DFT results

Be3PoTe2 (#36)
functional: Boltzmann equation in r2SCAN+rVV10
fractional contribution of intermode tunnelling to κ_ph at T = 300 K from the phonon Boltzmann equation in r2SCAN: 0.30 %
highest-to-lowest directional ratio of lattice thermal conductivity κ_l at 300 K obtained by solving the BTE with r2SCAN force constants: 1.22
κ_lat along the lowest-conductivity axis (T = 300 K, BTE, r²SCAN): 24.94 W m⁻¹ K⁻¹
average relative linewidth ⟨Γ/ω⟩ at 300 K from the r2SCAN phonon Boltzmann equation: 0.32 %
average lattice thermal conductivity at 300 K (r2SCAN+rVV10): 27.2 W m⁻¹ K⁻¹

NaAg2TaSeS3 (Pmn21)
functional: r2SCAN+rVV10
wavenumber of the strongest IR band: 409 cm⁻¹
integrated molar absorption coefficient of the strongest IR line: 554 km/mol per formula unit
volume-normalised total infrared band strength: 9.53 km/mol per Å³
ratio of strongest-line to total infrared intensity (I_max/I_tot): 29 %
highest zone-centre vibrational wavenumber excluding the longitudinal-optical (LO) shift: 432 cm⁻¹

triclinic WO3
functional: r2SCAN, of the electrons alone, at long wavelengths
birefringence magnitude: 0.281
RI: 2.302
measured: WO3 (P21/c): size of the birefringence 0.42 (single crystal, 298 K, maximum birefringence, modified Chaulnes method), refractive index 2.3

BaSr2Ge3O9 (#2), (010) surface
functional: DFT-r2SCAN
ionization potential (IP): 6.01 eV

TlSbS2 (#2), temperature: 300
functional: Boltzmann equation in the hybrid HSE06
mean ratio of phonon linewidth to phonon frequency at 300 K from the Boltzmann equation with HSE06 force constants: 9.36 %

BaSb2 (#11)
functional: Meep, on r2SCAN
polarization extinction ratio (PER) of the wire grid at 365 nm: 30.3 dB
pass-axis transmittance of the wire grid at 365 nm: 65 %

LiSc2O3 (#12), spin-orbit: if heavy
functional: r2SCAN with the coupling to phonons
Sommerfeld coefficient γ (r2SCAN, SOC-corrected where applicable): 8.89 mJ/(mol K²)

Li2H (#166)
functional: optB86b-vdW
calculated E_gap: 0.00 eV